Computed values

[harmonic transition-state theory on RPBE//rev-vdW-DF2] the reaction Ti(N(CH3)2)4* → Ti(CH3NCH2)(N(CH3)2)3* + H* on Si-terminated C54-TiSi2(111) precovered with 13.2 H per nm², 1.82 nm² cell (remark: the surface itself rearranges; the layer rearranges into a lower form than its reference; the layer has a lower arrangement that the search missed; counts from the reactant's rearranged layer; the search may have missed a lower arrangement of the layer; may include a further rebuilding of the surface; may be too fast, as any rise to the separated fragments isn't counted; the reactant is unbound in this method, so this means little): log10 of the forward rate constant in s⁻¹ (200 °C) = -12.2, log10 of the forward rate constant in s⁻¹ (300 °C) = -8.3, log10 of the forward rate constant in s⁻¹ (400 °C) = -5.6
[r2SCAN ΔSCF on r2SCAN+rVV10 geometries] hydroxylated m-HfO2(-111) surface with terminal OH, bridging OH and H2O coverages of 2.3, 2.3 and 2.3 nm⁻², F atom (bonded to Hf of the surface) of reacted NF3 (split into FNO (with O from the slab, with no bond to the surface) and 2 × F (on Hf)), areal coverage of 0.76 per square nanometer (remark: not checked against measurements; other products may be lower): core-level F 1s binding-energy shift (relative to F bonded to N in gaseous NF3) = -6.24 eV, initial-state part of the F 1s shift (relative to F bonded to N in gaseous NF3) = -4.42 eV, final-state (screening) part of the F 1s shift (relative to F bonded to N in gaseous NF3) = -1.82 eV
[vdW-DF2] NF3 adsorbed on bare Pd(111), coverage 0.95 per nm², reacted: split into NF2 (on Pd) and F (on Pd), 1 F-N bond opened (remark: the same calculation in r2SCAN+rVV10 missed its lab check; other products may be lower): reactive adsorption energy from the gas (negative if exothermic) = -1.80 eV
[r2SCAN on HSE06 geometries] 4H-SiC, complex formed by a Cl substitutional on C and a vanadium substitutional on Si, 4H polytype, charge +3, spin 1/2, on the quasi-cubic site of C and the quasi-cubic site of Si, about Cs symmetry, nucleus: V with 4 C at 1.88 to 2.22 Å, 1 Cl at 2.47 Å and 3 Si at 2.57 to 2.62 Å, part of the defect and with the most spin (remark: not checked against measurements): quadrupole coupling eQVzz/h of ⁵¹V = -8.49 MHz
[r2SCAN] α-quartz SiO2 (P3221, No. 154), (Zr_Si + V_O) complex, net spin moment: 0 μB for charge +2, 1 μB for charge +1, metastable defect configuration for charge +1 (remark: it has rearranged away from the named sites; one charge is never the lowest (negative U); an unsure charge correction; such energies were too low in their lab check): vertical emission energy if radiative (electron capture at charge +2) = 1.10 eV, vertical photoionization energy (electron release from charge +1) = 4.19 eV, vertical emission energy if radiative (hole capture at charge +1) = 2.42 eV, vertical photoionization energy (hole release from charge +2) = 5.51 eV
[r2SCAN] sapphire (Al2O3), (Ge_Al + Hf_Al) complex, net charge -2 e: Bader charge of O (mean over 3 atoms 2.0 Å from the defect's centre) = -1.52 e, Bader charge of O (mean over 3 atoms 2.6 Å from the defect's centre) = -1.61 e, Bader charge of Al (mean over 3 atoms 3.2 Å from the defect's centre) = 2.52 e, Bader charge of O (mean over 3 atoms 3.2 Å from the defect's centre) = -1.62 e, Bader charge of Al (one atom 3.8 Å from the defect's centre) = 2.42 e, Bader charge of O (one atom 4.2 Å from the defect's centre) = -1.70 e
[optB88-vdW//rev-vdW-DF2] NH2 adsorbed on the Al-terminated Ni2Al3(10-11) surface (remark: the same calculation in rev-vdW-DF2 missed its lab check): formation energy (against NH3(g) and H2(g)) = -1.70 eV
[detailed balance with unit sticking on rev-vdW-DF2] Al(Me-amd)(C2H5)2 adsorbed on Al/Cu-terminated η2-CuAl(001) (axes b < c < a), Me-amd: N,N'-dimethylacetamidinate (remark: this method missed its lab check on binding energies): log10 of the desorption rate constant in s⁻¹ (200 °C) = 2.4, log10 of the desorption rate constant in s⁻¹ (300 °C) = 5.8, log10 of the desorption rate constant in s⁻¹ (400 °C) = 8.2
[DD-PBE0 on HSE06 geometries] AlN, (Y_Al + V_N) complex, charge 0, spin 1/2, about Cs symmetry, nucleus: Al with 4 N at 1.88 to 1.93 Å, 4.78 Å from the atom with the most spin (remark: the isotropic part lacks core polarization): isotropic ²⁷Al hyperfine coupling a = 9.74 MHz, axial ²⁷Al hyperfine coupling b (A∥ = a + 2b) = 1.05 MHz
[r2SCAN] Co (Fm-3m, No. 225), interstitial-interstitial C–N complex, supercell: 108 sites, separation: 4.32 Å, shared host neighbors: none, Co neighbors: 6 for C, 6 for N: change in the relaxation volume on pairing = 0.0 Å³, largest displacement of a host atom = 0.12 Å, Bader charge of C = -0.96 e, shortest C-Co distance = 1.86 Å, Bader charge of N = -1.21 e, shortest N-Co distance = 1.87 Å
[r2SCAN+rVV10] single phosphorus atom on the (110) face of niobium: distance to the nearest Nb atom (at its lowest site) = 2.41 Å, height above the clean surface's outermost atom (at its lowest site) = 1.63 Å, Bader charge (at its lowest site) = -1.12 e, magnitude of its Hirshfeld spin moment (at its lowest site) = 0.00 μB
[LAK on r2SCAN geometries] InAlP2 (P-4m2) with S replacing 6.25% of the P atoms, i.e. 1.4×10²¹ S atoms per cm³, neutral dopants arranged periodically in an ordered alloy, fixed undoped r2SCAN cell, without spin-orbit interaction (remark: not checked against measurements): shift on doping of the lowest level into which the conduction band edge splits = -0.223 eV, spectral weight of the lowest level into which the conduction band edge splits = 38 %, shift on doping of the second-lowest level into which the conduction band edge splits = 0.042 eV, spectral weight of the second-lowest level into which the conduction band edge splits = 50 %, shift on doping of the third-lowest level into which the conduction band edge splits = 0.165 eV, spectral weight of the third-lowest level into which the conduction band edge splits = 11 %
[binary-encounter-Bethe (BEB) theory on G0W0 levels//ωB97X-D3(BJ)] gaseous GaF, name: gallium monofluoride (remark: not checked against measurements): electron-impact ionization rate coefficient (Maxwellian electrons, kT = 2 eV) = 9e-17 m³/s, electron-impact ionization rate coefficient (Maxwellian electrons, kT = 3 eV) = 7.7e-16 m³/s, electron-impact ionization rate coefficient (Maxwellian electrons, kT = 5 eV) = 5.1e-15 m³/s, electron-impact ionization rate coefficient (Maxwellian electrons, kT = 10 eV) = 2.7e-14 m³/s
[r2SCAN] MoN (Pnma), Cl migration by the interstitial mechanism, at rest Cl takes a site of N and pushes that atom out (remark: not checked against measurements; the small cell strains the interstitial, raising its energy; the small cell strains the saddle, raising its energy; an unconverged hop may be higher; a lower path may have been missed): migration barrier for diffusion along [010] (without zero-point energy) = 4.92 eV, migration barrier for diffusion along [010] (with zero-point energy) = 4.91 eV
[transition-state theory with Eckart tunneling on CCSD(T)//ωB97X-D3(BJ)] gas-phase ligand-exchange reaction TiI4 + GeH4 → TiHI3 + GeH3I (remark: not checked against measurements; its basis overbinds saddles with such heavy atoms, so the barrier is probably too low): log10 of the rate constant in cm³ molecule⁻¹ s⁻¹ (100 °C, high-pressure limit) = -30.6, log10 of the rate constant in cm³ molecule⁻¹ s⁻¹ (200 °C, high-pressure limit) = -26.7, log10 of the rate constant in cm³ molecule⁻¹ s⁻¹ (300 °C, high-pressure limit) = -24.2, log10 of the rate constant in cm³ molecule⁻¹ s⁻¹ (400 °C, high-pressure limit) = -22.4
[HISS] an O vacancy with added Cl near the interface of SiO2 on Si3N4, 0.2 Å into the amorphous Si3N4 from interface 1 (remark: one site in one model; the defect moves or rebonds away from this site; not checked against measurements): passivation reaction energy (negative if exothermic) exchanging atoms with Cl2 molecules (Fermi level at mid-gap of amorphous Si3N4) = -0.64 eV, passivation reaction energy (negative if exothermic) from HCl, releasing 1/2 H2 (Fermi level at mid-gap of amorphous Si3N4) = 0.38 eV
[HSE06] H interstitial in amorphous In-Hf-O (In:Hf = 5:1), averaged over samples, EF at the CBM, relative to ½H2 (remark: a learned potential made the glass; not checked against measurements): formation energy at the most stable site (charge +1) = -1.09 eV, formation energy at the most stable site (charge -1, counting only the hydride at -1) = 0.86 eV
[rev-vdW-DF2//r2SCAN+rVV10] chlorinated rutile TiO2(110), with 2.6 terminal Cl and 2.6 bridging Cl per nm², etch step *TiCl2 + HCl(g) → *TiCl2-Cl + H (on 1 O), where Cl is shared with Ti (HCl splitting its H-Cl bond), at a site where one Ti atom starts bonded to O at 1.83, O at 1.84, O at 1.96, O at 2.01, Cl at 2.47, Cl at 2.50 Å, 1.15 nm² cell (remark: not checked against measurements; a higher saddle may lie on the way; includes the strain of a crowded layer; sensitive to the slab's thickness; the saddle covers only a later part of the step): activation barrier (from the adsorbed state) = 1.20 eV, transition-state energy (relative to the separated reactants) = 0.65 eV, overall barrier (largest rise from any state to a later one) = 1.20 eV
[r2SCAN with half a core hole] amorphous In-Ga-Zn-O (In:Ga:Zn = 3:2:1), O atom (neighbours Ga at 1.86 Å (which has 4 O), Ga at 1.93 Å (5 O), In at 2.28 Å (6 O), In at 2.37 Å (6 O)), quenched sample no. 8, free of defects, convolved with a 1 eV broadening function, energies calibrated on the observed peak of ZnO (remark: such values missed their lab check; a learned potential made the glass): onset of the O K-edge absorption (where the cross-section reaches 0.25 Mb) = 532.74 eV, centroid of the O K-edge absorption (over 528 to 548 eV) = 538.92 eV, peak energy of the O K-edge absorption (1st of 3 peaks) = 534.6 eV, peak energy of the O K-edge absorption (2nd of 3 peaks) = 536.1 eV, peak energy of the O K-edge absorption (3rd of 3 peaks) = 537.8 eV
[rev-vdW-DF2] NiCl_ad on the NiAl(110) facet terminated by both Al and Ni and already bearing CH3CH(CH2)CH3 at a surface density of 3.2 nm⁻², 0.94 nm² surface supercell: net Bader charge on the adsorbate = -0.88 e, work function change on adsorption = 0.53 eV, highest harmonic wavenumber of the adsorbate = 381 cm-1
[PBEsol on HSE06 geometries] β-Ga2O3, (C_O + Fe_Ga) complex, charge +3, spin 2, on the Ga site with 6 O at a mean 2.00 Å and the O site with 3 Ga at a mean 1.87 Å, about Cs symmetry, nucleus: O with 3 Ga at 1.93 to 2.03 Å and 1 Fe at 1.97 Å, 1.97 Å from the atom with the most spin, mean of 2 alike: isotropic ¹⁷O hyperfine coupling a = -7.80 MHz, axial ¹⁷O hyperfine coupling b (A∥ = a + 2b) = -2.07 MHz, net spin on the atom (in its Voronoi cell) = 0.107 electrons
[transition-state theory with Eckart tunneling on r2SCAN-D4//ωB97X-D3(BJ)] gas-phase reaction between SiHCl3 and GeH2 yielding the insertion product GeH3SiCl3 (remark: the same calculation in ωB97M-V missed its lab check on rates; a lower saddle may exist; overstated, as the saddle lies below the reactants; may be far slower at low pressure): log10 of the rate constant in cm³ molecule⁻¹ s⁻¹ (100 °C, high-pressure limit) = -9.7, log10 of the rate constant in cm³ molecule⁻¹ s⁻¹ (200 °C, high-pressure limit) = -10.2, log10 of the rate constant in cm³ molecule⁻¹ s⁻¹ (300 °C, high-pressure limit) = -10.7, log10 of the rate constant in cm³ molecule⁻¹ s⁻¹ (400 °C, high-pressure limit) = -11.1
[r2SCAN] interstitial H in amorphous In2O3 (in cells of 150 atoms), q = -1, O–H group with O–In = 2.23, 2.24, 2.25 Å and H···O = 1.65 Å to the next O (remark: a learned potential made the glass; this method's wavenumbers just missed their lab check): harmonic O-H stretch wavenumber = 3013 cm-1, O-H bond length = 0.999 Å, Bader charge of H = 0.61 e
[HSE06 on r2SCAN geometries] amorphous In-Ga-Zn-O (In:Ga:Zn = 5:1:6), O atom (bonded to 3 In and 1 Zn at 2.01 to 2.55 Å), non-defective cell, melt-quench realization 6 (remark: such values missed their lab check; a learned potential made the glass): quadrupole coupling C_Q of ¹⁷O = 1.05 MHz
[harmonic transition-state theory on RPBE//rev-vdW-DF2] CH3CH2OH(ads) → CH2CH2OH(ads) + H(ads) on acetylacetonate-covered Ir(111) (3.1 ligands/nm²), 1.61 nm² cell, acac: acetylacetonate (remark: the layer has a lower arrangement that the search missed; the layer rearranges into a higher form than its reference, and a lower one may exist; the search may have missed a lower arrangement of the layer): log10 of the reaction probability per collision from the gas (300 °C, if the layer doesn't block it) = -26.5
[TASK on r2SCAN geometries] GaSb:Sn (F-43m, [Sn] = 1.1×10²¹ cm⁻³, 6.25% of the Ga sublattice), periodic doping, neutral charge state, lattice vectors held at pristine r2SCAN+rVV10 values, SOC off (remark: the same calculation in HSE06 missed its lab check): computed change in the band gap on doping (between the host-like band edges) = -0.051 eV
[LAK on r2SCAN geometries] amorphous In-Ga-Zn-O (In:Ga:Zn = 2:1:3), In atom (bonded to 6 O; 2.82 Å from the defect) at two interstitial H from a split H2 (charge 0; as one H on metal and a hydroxyl; the metals nearest to either H are Zn at 1.7 Å, Zn at 1.8 Å, Zn at 2.2 Å, In at 2.6 Å and In at 2.8 Å) (remark: such values missed their lab check, which had only other elements; a learned potential made the glass): quadrupole coupling C_Q of ¹¹⁵In = -372 MHz
[LDA + Kubo-Greenwood on PBEsol geometries] Al3Sc (Pm-3m, No. 221), random distribution of Pd on the Al sublattice, 2.9 defects per 100 lattice sites, i.e. 4% of the Al sublattice, static lattice, directionally averaged: residual resistivity = 30.1 μΩ cm, residual resistivity per defect concentration = 10 μΩ cm per % of sites
[r2SCAN+rVV10] anatase TiO2 with 2 Zn for Ti and 4 Sb for Ti in 12 formula units, lowest arrangement found, stress-free, space group Cc (remark: not checked against measurements): mean bond length of Zn = 2.077 Å, effective coordination number of Zn = 5.9, mean bond length of Ti = 1.952 Å, effective coordination number of Ti = 5.7, mean bond length of Sb = 1.966 Å, effective coordination number of Sb = 6
[harmonic transition-state theory on RPBE//rev-vdW-DF2] CH3OH* → CH3* + OH* on N(CH3)2-precovered Mo(321) (3.6 N(CH3)2/nm²), 1.11 nm² surface supercell (remark: the reactant is unbound in this method, so this means little): log10 of the forward rate constant in s⁻¹ (200 °C) = 4.5, log10 of the forward rate constant in s⁻¹ (300 °C) = 6.0, log10 of the forward rate constant in s⁻¹ (400 °C) = 7.1
[LDA] polar orthorhombic (Pca21) Hf0.5Zr0.5O2 with Ba on 3.12% of the cation sites and compensating vacancies on 1.56% of the O sites, clamped to the polar phase's (001) plane at -1% biaxial strain, in its own lowest orientation, one quasi-random Zr16Hf15BaO63 cell (remark: not checked against measurements): shortest edge of the pseudocubic cell = 4.949 Å, middle edge of the pseudocubic cell = 5.076 Å, longest edge of the pseudocubic cell = 5.165 Å
[ωB97M-V//ωB97X-D3(BJ)] B(CH3)2(OCH3) + CH3OH → B(CH3)(OCH3)2 + CH4 (gas-phase protonolysis): Eckart tunneling factor at the highest transition state (100 °C) = 5, Eckart tunneling factor at the highest transition state (200 °C) = 2.4, Eckart tunneling factor at the highest transition state (300 °C) = 1.8, Eckart tunneling factor at the highest transition state (400 °C) = 1.5